First-principles data

## Cs6AuCl5 (space group C2/m)
r2SCAN+rVV10 results
energy separation between the two highest valence bands: 0.86 eV

## Sr3LaRhO6 (space group R-3c)
DFT-r2SCAN results
magnitude of e²qQ/h at the La site: 192 MHz
highest ν_NQR(La): 41.1 MHz
electric field gradient (EFG) Vzz at rhodium nuclei: 3.17 ×10²¹ V/m²
η of the EFG at Rh: 0.00
electric field gradient (EFG) Vzz at oxygen nuclei: 8.80 ×10²¹ V/m²
η of the EFG at O: 0.25